Simulation summary

Compound	Space group	Case	Method	Result
GaCa2BaO4F	I4/mcm, No. 140	(001) biaxial strain, ε = -2%	HSE06	lattice constant a 6.524 Å; lattice constant c 11.26 Å; density 5.130 g/cm3; ⟨d_NN⟩ 2.124 Å; shortest Ba–X distance (X in the first shell) 2.803 Å; largest Ba–ligand distance in the first coordination shell 2.816 Å
Ti4GeN2	Cmcm	-	r2SCAN	lattice constant a 3.189 Å; b-axis length 10.21 Å; lattice constant c 10.63 Å; density 5.608 g/cm3; ⟨d_NN⟩ 2.153 Å
In6TaVO8 (indium tantalum vanadium oxide)	Pmm2, No. 25	(001) biaxial strain, ε = +1.6%	HSE06	lattice constant a 6.020 Å; b-axis length 8.005 Å; lattice constant c 6.665 Å; density 5.422 g/cm3; ⟨d_NN⟩ 2.012 Å; shortest Ta–X distance (X in the first shell) 1.841 Å
PdMnSeS3	Cm, No. 8	-	r²SCAN+rVV10	lattice constant a 12.40 Å; b-axis length 3.491 Å; lattice constant c 6.028 Å; density 4.886 g/cm3; ⟨d_NN⟩ 2.368 Å; angle β between the conventional lattice vectors a and c 118.7 degrees
CuNCO	Cmcm	at 8 GPa	HSE06+D3	lattice constant a 3.266 Å; b-axis length 10.20 Å; lattice constant c 5.072 Å; density 4.152 g/cm3; ⟨d_NN⟩ 1.384 Å; average distance from the Cu site to its 2 nearest neighbors 1.959 Å
W3CrB4 (tungsten chromium boride)	Imm2, No. 44	-	r2SCAN	lattice constant a 3.077 Å; b-axis length 3.090 Å; lattice constant c 16.64 Å; density 13.58 g/cm3; ⟨d_NN⟩ 2.065 Å; shortest W–X distance (X in the first shell) 2.282 Å
HgAgCuSiS4	I-4, No. 82	-	HSE06	lattice constant a 5.549 Å; lattice constant c 10.88 Å; density 5.238 g/cm3; ⟨d_NN⟩ 2.269 Å
thiourea (CH4N2S) phase VI	Pnma, No. 62	-	r²SCAN+D3(BJ)	lattice constant a 7.170 Å; b-axis length 24.93 Å; lattice constant c 5.576 Å; density 1.522 g/cm3; ⟨d_NN⟩ 1.141 Å; shortest S–X distance (X in the first shell) 1.709 Å
HfZr2O	C2	at 3 GPa	r2SCAN	lattice constant a 5.561 Å; b-axis length 9.705 Å; lattice constant c 5.130 Å; density 9.045 g/cm3; ⟨d_NN⟩ 2.238 Å; shortest Zr–X distance (X in the first shell) 2.252 Å
HfFeNi6 intermetallic	P4/mmm, No. 123	-1% uniaxial strain parallel to [001]	PBEsol	lattice constant a 5.118 Å; lattice constant c 3.517 Å; density 10.57 g/cm3; ⟨d_NN⟩ 2.480 Å; shortest Hf–X distance (X in the first shell) 2.559 Å; largest Hf–ligand distance in the first coordination shell 2.583 Å
Zn6SSe2Te3	Pm	+1.5% biaxial strain in the (001) plane	PBEsol	lattice constant a 7.212 Å; b-axis length 4.177 Å; lattice constant c 9.947 Å; density 5.348 g/cm3; ⟨d_NN⟩ 2.464 Å; shortest Te–X distance (X in the first shell) 2.593 Å
C8H12O4	P-1, No. 2	under 4 GPa pressure	r²SCAN+D3(BJ)	lattice constant a 5.404 Å; b-axis length 5.600 Å; lattice constant c 5.919 Å; density 1.738 g/cm3; ⟨d_NN⟩ 1.116 Å; shortest O–X distance (X in the first shell) 0.973 Å